DFT results

At the r2SCAN (Freysoldt) level, three-coordinate oxygen vacancy neighboring scandium in the polar HfO2 polymorph at a relative chemical potential Δμ(O) of −3 eV shows an ionic relaxation energy for the first excess electron of 1.00 eV, an optical ionisation energy of the first captured electron of 2.86 eV, an effective correlation energy U of 0.539 eV and a binding energy of 0.860 eV.